At the r²SCAN shifted to the HSE06 gap level, RbCr3S3 (space group P63/m) shows a linear absorption coefficient (direct transitions, 589 nm) of 6.8 per μm. At the r²SCAN+rVV10 shifted to the HSE06 gap level, C<sub>42</sub>H<sub>24</sub>N<sub>4</sub> (space group P-1, triclinic) shows a linear absorption coefficient (direct transitions, 589 nm) of 26 per μm.